DFT results

SiO₂ (space group P6₃22) | PBEsol | theoretical VBM–CBM gap: 5.54 eV [measured: SiO2 (phase not stated): band gap 9.0 eV (300 K)]